Calculated properties

SrIrGe2 (space group Cmcm), 193Ir Mössbauer spectrum | r2SCAN meta-GGA | quadrupole splitting (Ir) 1.18 mm/s | field gradient Vzz (Ir) 6.75 ×10²¹ V/m² | field gradient's asymmetry (Ir) 0.91
Co8 Nb3 Pt1 (space group P3m1, No. 156) | r2SCAN meta-GGA | field gradient Vzz (Pt) 1.25 ×10²¹ V/m² | field gradient's asymmetry (Pt) 0.00
Ag1 Au1 Cu1 Mg3 Y3 (space group P-6, No. 174), 197Au Mössbauer parameters | r2SCAN meta-GGA | quadrupole splitting (Au) 1.91 mm/s | field gradient Vzz (Au) 18.1 ×10²¹ V/m² | field gradient's asymmetry (Au) 0.00
Ba2IrIn6 (space group P-3m1) | r2SCAN meta-GGA | field gradient Vzz (Ir) -1.48 ×10²¹ V/m² | field gradient's asymmetry (Ir) 0.00
Ag2 Ge1 Hg1 S2 Te2 (space group C2, No. 5) | r2SCAN+rVV10 | field gradient Vzz (Ge) -1.76 ×10²¹ V/m² | field gradient's asymmetry (Ge) 0.27 | quadrupole coupling size (Ge) 8.33 MHz | highest NQR line (Ge) 1.38 MHz
H5 O8 P2 Tl1 (space group C2/c, No. 15), hole carriers | r2SCAN + spin-orbit coupling (remark: The holes are so heavy that they may hop rather than move in bands, which the calculation assumes) | highest power factor over relaxation time (600 K) 8.1 ×10¹⁰ W/(m K² s) | highest power factor over relaxation time (900 K) 8.6 ×10¹⁰ W/(m K² s)
baddeleyite-type NbON (space group P2<sub>1</sub>/c, No. 14), sulfur replacing nitrogen, assuming phase equilibrium with the bulk decomposition products | r2SCAN with HSE06 band edges (remark: further charges may be stable) | formation energy with Fermi level at valence band top (charge +1) 0.64 eV
MgRhOsO6 (space group P42nm) | r2SCAN meta-GGA | field gradient Vzz (Os) -18.9 ×10²¹ V/m² | field gradient's asymmetry (Os) 0.66 | quadrupole coupling size (Os) 394 MHz | highest NQR line (Os) 211 MHz
Mg3 N4 W1 (space group Pmn2<sub>1</sub>, No. 31), nitrogen self-interstitial | r2SCAN with HSE06 band edges (remark: further charges may be stable) | transition level above valence band (+3/+2) 0.12 eV
B2 Ir2 Zn1 (space group I4/mmm, No. 139), n-type conduction | HSE06 + spin-orbit coupling | Seebeck coefficient at 600 K (doping 1e+18 per cm³) 21 μV/K | Seebeck coefficient at 600 K (doping 1e+19 per cm³) 20 μV/K | Seebeck coefficient at 600 K (doping 1e+20 per cm³) 17 μV/K | Seebeck coefficient at 600 K (doping 1e+21 per cm³) -29 μV/K
Te4 V1 (space group P4/nbm, No. 125) | r2SCAN + spin-orbit coupling | orbital moments (spins along c, Te) 0.000 μB | orbital moments (spins along a, V) 0.013 μB | orbital moments (spins along a, Te) 0.010 μB
Au1 Cu1 Mn1 Zn1 (space group F-43m, No. 216) | r2SCAN meta-GGA | universal anisotropy index 76